| crystal | space group | method | remark | result |
|---|---|---|---|---|
| WC-type NbN | P-6m2 | GGA-PBEsol | without LO-TO splitting | highest optical phonon frequency at Γ 547 cm-1 |
| rhombohedral Mg2AsI | R3m | r²SCAN | - | electron effective mass m* 0.45 m_e |